Cs2 O3 Pb1 (Cmcm, no. 63); MS2 (remark: doubtful: it includes the strain energy of another functional's geometry); formation energy: -1.35 eV atom⁻¹
Ge1 O8 Si3 (C2/m, no. 12), O_i^×, 36-atom supercell; LAK; calculated largest gap near EF: 5.323 eV; calculated occupied-unoccupied gap: 5.323 eV
Al2 As1 Sb1 (P-4m2, no. 115); GW (G0W0 from PBEsol); calculated band gap: 1.20 eV
B1 C2 N1 (P2221, no. 17), (110) surface, t_film = 10.2 Å; HSE06@PBE; calculated band gap: 1.22 eV; vs experiment: bulk B1 C2 N1 (phase not stated): band gap 2.0 eV
Al1 In2 N2 P1 (Cm, no. 8); SevenNet-0+D3(BJ) (machine-learned potential); Voigt–Reuss–Hill shear modulus: 28.20 GPa; Young's modulus (Voigt–Reuss–Hill average): 76.99 GPa; Hill-averaged Poisson ratio: 0.365; calculated Vickers hardness (empirical relation): 4.258 GPa; polycrystalline longitudinal sound velocity: 5.072 km/s; transverse elastic wave velocity in the polycrystal: 2.338 km/s
HfZrO4 (P21/m), (010) surface, 5.4 Å film; DFT (PBE); surface energy: 1.44 J/m²
Bi1 Sb5 Se2 Te7 (Cm, no. 8), freestanding sheet, 1L; DFT-LDA (remark: doubtful); electron affinity χ: 4.55 eV
NaSnP (Cmc21), Si substituting for P, under +1% of biaxial strain in the (10-10) plane (on the ordered crystal's own axes), 1 in 8; SCAN (remark: doubtful); total spin moment ms of the cell: 0.259 Bohr magnetons; largest local magnetic moment (spin contribution): 0.026 Bohr magnetons
C6 Si5 Sn1 (P3m1, no. 156), P_C (site 2 of 6), sublattice concentration 1/24; DFT (PBEsol) (remark: doubtful); total spin moment ms of the cell: 0.250 Bohr magnetons; largest local magnetic moment (spin contribution): 0.007 Bohr magnetons
As1 Ge1 Se1, V_Ge^× (site 1 of 2) in a sheet, 24-site supercell, all Δμ = 0 relative to the elemental phases; SevenNet-l3i5+D3(BJ) (machine-learned potential); energy of formation: 1.40 eV
In1 Te1 (P63/mmc, no. 194), Pb_In, sublattice concentration 1/16; PBE+D3(BJ); energy of substitution: 0.87 eV
Zr2Br3Cl5 (P1); PET-MAD-S 1.6+D3(BJ) (machine-learned potential); volume per atom: 29.4 A^3/atom
Mn1 P1 S3 (C2/m, no. 12), freestanding sheet, layer count 2; DFT (PBE) (remark: not the ground state); largest local magnetic moment (spin contribution): 4.190 Bohr magnetons
C3 N3 Nb3 Ta2 W1 (P31m, no. 157); PET-OMat-S (machine-learned potential); C44: 140.0 GPa; Hill-averaged Poisson ratio: 0.287; polycrystalline longitudinal sound velocity: 6.750 km/s; transverse elastic wave velocity in the polycrystal: 3.689 km/s; Debye temperature ΘD from the average sound velocity: 552.3 K
Al1 Ga2 Ge1 Li2 (P1, no. 1); PET-OMat-S (machine-learned potential); Voigt–Reuss–Hill shear modulus: 21.16 GPa; Young's modulus (Voigt–Reuss–Hill average): 55.36 GPa; Hill-averaged Poisson ratio: 0.308; polycrystalline longitudinal sound velocity: 4.409 km/s; transverse elastic wave velocity in the polycrystal: 2.323 km/s; Debye temperature ΘD from the average sound velocity: 295.9 K
Br1 Cl2 Li3 (I4/mmm, no. 139); PBEsol+D3(BJ); B0: 37 GPa